First-principles data

compound & system & functional & remark & Bader atomic charge q(C) in the electronic ground state [e] & Bader charge on C in the core-hole state, including the charge of the hole [e] & adsorbate's uptake of Bader electrons in response to core ionisation (overstates the charge transfer) \\
\hline
bare 4H-SiC(11-20) & C atom (in C5H7O2; bonded to H and 2 C, and to C of the surface) of reacted acetylacetone (enol) (split into C5H7O2 (on C and Si) and H (on C)), coverage 0.93 per nm² & r2SCAN on r2SCAN+rVV10 geometries & other products may be lower & -0.05 & -1.03 & 0.64 \\
trimethylsilylated α-cristobalite SiO2(101) (2.4 OSiMe3/nm², 2.4 OH/nm²) & C atom (in a molecule with no bond to the surface; bonded to H and 2 N; C-N 1.32 to 1.35 Å) of intact adsorbed 1,2,4-triazole, coverage 0.61 per nm² & r2SCAN on r2SCAN+rVV10 geometries & one of several forms of this termination & 1.07 & -0.19 & 0.10 \\